First-principles data

Within r2SCAN, ClSTb (space group P4/nmm) is found to have a volume of 21.2 Å³/atom.